When Sr2ZnO2Br2 [#139] is calculated with r2SCAN+rVV10, the density is 5.25 g/cm³, the energy above competing phases is 5 meV/atom and the cohesive energy is 4.45 eV/atom.
We ran DFT-PBEsol on PdAg [#129] and found that its density is 11.47 g/cm³ and its states at Fermi level is 0.53 per eV per atom.